Calculated properties

DLPNO-CCSD(T)/CBS//B3LYP-D4 plus ωB97M-V/SMD solvation gives the aqueous oxidation of the Si-Si bond of SiF3-SiH3 (a cluster model of silicon) by H2O2 with NH3 (3 further explicit waters, etchant at 1 mol/L, its parts already together, multistep oxidation) (remark: this method missed its lab check; the change with temperature is unreliable; a deeper minimum may come first, from which it would be higher) a base-10 logarithm of the per-bond Eyring rate in s⁻¹ at 80 °C and a pre-associated etchant concentration of 1 mol L⁻¹ of 5.3.

DLPNO-CCSD(T)/CBS//B3LYP-D4 plus ωB97M-V/SMD solvation gives the aqueous oxidation of the Si-H bond of SiH2(CH3)-H (a cluster model of hydrogen-rich SiC or SiCO) by peracetic acid (stepwise oxidation mechanism, 3 additional explicit waters, etchant concentration 1 mol/L) (remark: this method missed its lab check; the change with temperature is unreliable) a common logarithm of the transition-state theory (TST) rate per bond per second in 1 molar etchant at 80 °C of -9.7.

r2SCAN-D4/SMD//B3LYP-D4 gives the aqueous cleavage of the Si-Si bond of SiF3-SiH2CH3 (a cluster model of carbon-doped silicon) by OH⁻ (microsolvated by 3 extra waters, 1 mol/L etchant, associative route) (remark: this method missed its lab check; the change with temperature is unreliable) a common logarithm of the transition-state theory (TST) rate per bond per second in 1 molar etchant at 80 °C of -0.4.

LC-ωPBE-D3(BJ)/SMD//B3LYP-D4 gives aqueous H2O2 with F⁻ oxidizing the Ge-Ge bond of the germanium model cluster GeH(GeH3)(OH)-GeH3 (one-step oxidation by 1 molar preassociated etchant with 3 added explicit waters) (remark: this method missed its lab check; the change with temperature is unreliable; ωB97M-V's barriers for Ge and SiGe are far above those from measured etch rates) a base-10 logarithm of the per-bond Eyring rate in s⁻¹ at 80 °C and a pre-associated etchant concentration of 1 mol L⁻¹ of -14.7.

LC-ωPBE-D3(BJ)/SMD//B3LYP-D4 gives B–O bond cleavage in B(OH)2-OSi(OH)3 (a borosilicate glass cluster model) by OH⁻ in aqueous solution (microsolvated by 4 extra waters, 1 mol/L etchant, associative route) (remark: this method missed its lab check; the change with temperature is unreliable) a common logarithm of the transition-state theory (TST) rate per bond per second in 1 molar etchant at 80 °C of 6.3.

LC-ωPBE-D3(BJ)/SMD//B3LYP-D4 predicts that the HF2⁻-induced splitting of the Si–N bond of the water-solvated silicon nitride cluster Si(OH)3-NH2 (microsolvated by 4 extra waters, 1 mol/L etchant, associative route) (remark: this method missed its lab check; the change with temperature is unreliable; ωB97M-V's Si-N barriers are far below those from measured etch rates) has a common logarithm of the transition-state theory (TST) rate per bond per second in 1 molar etchant at 80 °C of 7.3.

LC-ωPBE-D3(BJ)/SMD//B3LYP-D4 predicts that the aqueous cleavage of the Ge-O bond of Ge(GeH3)3-OGeH3 (a cluster model of germanium's native oxide) by HF with H3O⁺ (associative mechanism, 3 additional explicit waters, preformed etchant complex at 1 mol/L) (remark: this method missed its lab check; the change with temperature is unreliable) has a base-10 logarithm of the per-bond Eyring rate in s⁻¹ at 80 °C and a pre-associated etchant concentration of 1 mol L⁻¹ of 9.3.

LC-ωPBE-D3(BJ)/SMD//B3LYP-D4 predicts that hydrolysis of the Sn–O bond in the SnO2 cluster model Sn(OH)F2-OSn(OH)3 by H2O in aqueous solution (microsolvated by 3 additional waters, hydrolysis in pure water) (remark: this method missed its lab check; the change with temperature is unreliable; the metal has fewer neighbors than in many solids, so may react far more easily than its film; the metal may hold too few waters; ωB97M-V's barriers on metals are below measured ones; forms with a further bridge, which can be much lower, were left out) has a common logarithm of the transition-state theory (TST) rate per bond per second in pure water at 80 °C of 5.0 and a common logarithm of the transition-state theory (TST) rate per bond per second in pure water at 160 °C of 6.5.

ωB97M-V/C-PCM//B3LYP-D4 gives Si-Si bond cleavage in SiH(SiH3)(OH)-SiH3 (a cluster model of silicon) by NH2O⁻ in aqueous solution (microsolvated by 3 extra waters, 1 mol/L etchant, associative route) (remark: this method missed its lab check; the change with temperature is unreliable) a common logarithm of the transition-state theory (TST) rate per bond per second in 1 molar etchant at 80 °C of 7.8.

PBE0-D3(BJ)/SMD//B3LYP-D4 gives the aqueous cleavage of the Al-O bond of Al(OH)F(H2O)-OAl(OH)2(H2O) (a cluster model of Al2O3) by H3PO4 (3 further explicit waters, etchant at 1 mol/L, a path on which the metal first binds the new group) (remark: this method missed its lab check; the change with temperature is unreliable; the metal has fewer neighbors than in many solids, so may react far more easily than its film; the metal may hold too few waters; ωB97M-V's barriers on metals are below measured ones; forms with a further bridge, which can be much lower, were left out) a common logarithm of the transition-state theory (TST) rate per bond per second in 1 molar etchant at 80 °C of 4.6 and a common logarithm of the transition-state theory (TST) rate per bond per second in 1 molar etchant at 160 °C of 6.0.

LC-ωPBE-D3(BJ)/SMD//B3LYP-D4 predicts that the aqueous cleavage of the Si-N bond of Si(SiH3)3-NHSiH3 (a cluster model of silicon-rich nitride) by H3PO4 (3 further explicit waters, etchant at 1 mol/L, direct path with no adduct) (remark: this method missed its lab check; the change with temperature is unreliable; rough, as its top isn't a saddle; ωB97M-V's Si-N barriers are far below those from measured etch rates) has a common logarithm of the transition-state theory (TST) rate per bond per second in 1 molar etchant at 80 °C of 3.4 and a common logarithm of the transition-state theory (TST) rate per bond per second in 1 molar etchant at 160 °C of 3.3.

r2SCAN-D4/SMD//B3LYP-D4 gives the aqueous cleavage of the Si-N bond of SiF3-NHSiH3 (a cluster model of silicon nitride) by OH⁻ (1 further explicit water, etchant at 1 mol/L, associative path) (remark: this method missed its lab check; the change with temperature is unreliable; with so few waters the barrier may be far off; ωB97M-V's Si-N barriers are far below those from measured etch rates) a common logarithm of the transition-state theory (TST) rate per bond per second in 1 molar etchant at 80 °C of 3.8.

PBE0-D3(BJ)/SMD//B3LYP-D4 gives the aqueous oxidation of the Si-H bond of Si(OSiH3)(SiH3)2-H (a cluster model of silicon's native oxide) by H2O2 with HCl (3 further explicit waters, etchant at 1 mol/L, its parts already together, multistep oxidation) (remark: this method missed its lab check; the change with temperature is unreliable) a base-10 logarithm of the per-bond Eyring rate in s⁻¹ at 80 °C and a pre-associated etchant concentration of 1 mol L⁻¹ of -4.3.

r2SCAN-D4/SMD//B3LYP-D4 predicts that the HCl-assisted oxidation by H2O2 in water of the Si-Ge bond in a Si(GeH3)2(OH)-GeH3 cluster representing SiGe (stepwise oxidation by 1 molar preassociated etchant with 3 added explicit waters) (remark: this method missed its lab check; the change with temperature is unreliable; a structure keeps a stray imaginary mode; ωB97M-V's barriers for Ge and SiGe are far above those from measured etch rates) has a base-10 logarithm of the per-bond Eyring rate in s⁻¹ at 80 °C and a pre-associated etchant concentration of 1 mol L⁻¹ of 0.1.

ωB97M-V/C-PCM//B3LYP-D4 predicts that the aqueous cleavage of the Ge-Si bond of GeH-Si at a corner of a ten-atom cage cut from silicon and capped with H, as on a (111) face, with Si elsewhere (a cluster model of SiGe) by OH⁻ (direct mechanism with no adduct intermediate, 3 additional explicit waters, etchant concentration 1 mol/L) (remark: this method missed its lab check; ωB97M-V's barriers for Ge and SiGe are far above those from measured etch rates) has a common logarithm of the transition-state theory (TST) rate per bond per second in 1 molar etchant at 25 °C of -9.9.

ωB97M-V/C-PCM//B3LYP-D4 predicts that H3PO4-induced splitting of InCl2(H2O)-AsH2 (InAs model cluster) at its In–As bond under aqueous conditions (3 additional explicit water molecules, 1 M etchant, pathway in which the metal first binds the incoming group) (remark: this method missed its lab check; the change with temperature is unreliable; the metal has fewer neighbors than in many solids, so may react far more easily than its film; the metal may hold too few waters; ωB97M-V's barriers on metals are below measured ones) has a common logarithm of the transition-state theory (TST) rate per bond per second in 1 molar etchant at 80 °C of 3.2 and a common logarithm of the transition-state theory (TST) rate per bond per second in 1 molar etchant at 160 °C of 3.3.